Computed values

## ZnS2C2O6F6 (R-3), ultrathin sheet, 2 monolayers
HSEsol results
IP: 9.19 eV

## chalcopyrite CuGaS2 (I-42d), Se substituting for Ga, 10% Se
LDA results
total spin moment per cell: 1 μ_B
maximum spin magnetic moment on a single atom: 0.266 μ_B

## Hg2SiS4(101) slab (I-42m), d_slab = 15.1 Å
rMS-RPBEl results
CBM depth below vacuum: 4.44 eV

## Ba2Sr7(10-10) slab (P-3m1), d_slab = 11.6 Å
HISS results
vacuum work function: 2.42 eV